DFT results

Crystal; Case; Method; Remark; Result
thermal ALD of Ir on Ir(111) from IrCl3, then (CH3)2NNH2; doses: 10 Pa for 2 s then 100 Pa for 10 s, with 5 s purges; a mean-field microkinetic model on optB88-vdW//rev-vdW-DF2 (worse than guessing on published processes); "this model missed its lab check; self-limited growth, with solid C favoured"; net Ir GPC at 200 °C 0.56 atoms/nm²
bare Mo(110); "surface Mo atom (bonded to H and 10 Mo, and to Si of the adsorbate; 0.1 Å above the adsorbate-free surface's top heavy atom; one of 6 alike) beside intact adsorbed trisilylamine, coverage 0.89 per nm²"; PBEsol ΔSCF on r2SCAN+rVV10 geometries; "its lab check passed, but had no case like this; partly dissociated, with a bond stretched by over 18%; at best metastable, as a reacted form is lower"; "Mo 3d5/2 core-level binding energy relative to EF (calibrated against one experimental peak) 227.67 eV; Mo 3d5/2 chemical shift referenced to the substrate's own Mo 3d5/2 line -0.22 eV"